DFT results

| Compound | Symmetry | System | Theory | Remark | Theoretical band gap [eV] | experiment |
|---|---|---|---|---|---|---|
| MgIrGa | I4mm, no. 107 | +2% equibiaxial strain in (001) | HSE06 | - | 0.00 | - |
| Hf₂GaC | R3̄m, no. 166 | constrained to the Ti₂GaC lattice | HSE06 | - | 0.00 | - |
| Co₂RuSi₂ | I4/mmm, no. 139 | +1% equibiaxial strain in (001) | r2SCAN | - | 0.00 | - |
| Mg₂Cd₂ZnS₅ | I4̄m2, no. 119 | - | HSE06 | - | 3.02 | - |
| BaCaOsO6 | P3 | - | r2SCAN | doubtful: two programs disagree under PBEsol | 1.37 | - |
| InPO₄ | Cmcm, no. 63 | constrained to the BiPO₄ lattice | DD-RSH-CAM | - | 4.26 | unstrained InPO4 (Cmcm): band gap 3.8 eV |
| YZr₂ | R3̄m, no. 166 | - | HSE06 | - | 0.00 | - |
| FePt₂ | Immm, no. 71 | - | HSE12s | doubtful: it relaxed to a cell whose proportions differ from the given one's by over 8% | 0.00 | - |
| CdBiSbF₈ | Cm, no. 8 | constrained to the MgBiSbF₈ lattice | TM | - | 4.11 | - |
| Ca₅As₇P | Cm, no. 8 | - | LAK | - | 1.28 | - |
| PbGeP₂ | I4̄2d, no. 122 | - | WC | - | 0.00 | - |
| Pb₃CdTe₃S | Pmmm, no. 47 | - | HSE06 | doubtful: so small a gap may close between the k-points | 0.08 | - |
| Pb₂SnSe₂Te | P3̄m1, no. 164 | +1.5% equibiaxial strain in (101̄0) | r²SCAN+SOC | - | 0.00 | - |
| GaAl3PAs3 | Amm2 | -3% biaxial strain in the (001) plane | HSE06 | - | 1.75 | - |
| Cs2AuH | R-3m | - | HSE06 | - | 2.71 | - |
| Ba2MgAu | Amm2 | - | mBEEF | - | 0.00 | - |
| CsK₂I₃ | P3̄m1, no. 164 | - | HSE06 | - | 4.84 | - |
| Cs2SrCdCl6 | Fm-3m | - | LC-ωPBE | - | 11.13 | - |
| NaScPb₂O₆ | R3, no. 146 | +1% equibiaxial strain in (101̄0) | MS2 | - | 1.07 | - |
| CsAuS | Cmcm, no. 63 | - | r²SCAN+rVV10 | - | 2.12 | - |
| MgZnO2 | P-3m1 | at 5 GPa | vdW-DF-cx | - | 2.16 | Mg0.5Zn0.5O (alloy): band gap 4.5 eV (film, metastable solid solution) |
| Ga₂Al₂Te₃S₃ | Cm, no. 8 | - | HSE06+D3(BJ) | - | 1.66 | - |
| GaB₂P₃ | P3m1, no. 156 | +0.8% equibiaxial strain in (0001) | r²SCANh | - | 0.93 | - |
| YNi2Zn3 | P6/mmm | - | BLYP | - | 0.00 | - |
| CaAgI2Br | C2 | - | HSE06 | - | 3.36 | - |
| Y₂SeH₄ | R3̄m, no. 166 | constrained to the Y₂SH₄ lattice | HSEsol | - | 1.78 | - |
| CaRh₂TlGe | I4mm, no. 107 | under an applied pressure of 5 GPa | HSE12s | - | 0.00 | - |
| CdAl2SeTe3 | P1 | - | HSE06 | - | 2.52 | - |
| Fe₂Sb₂O₇ | C2/m, no. 12 | constrained to the Fe₂As₂O₇ lattice | PBEsol+SOC | - | 0.00 | - |
| CaZnBr₂ | R3̄m, no. 166 | - | evGW0@r²SCAN | - | 4.79 | - |
| Pd₂GeSb | Pmc2₁, no. 26 | - | TPSS | - | 0.00 | - |
| Hf₂TaNbGe₂ | P4̄m2, no. 115 | - | optB86b-vdW | - | 0.00 | - |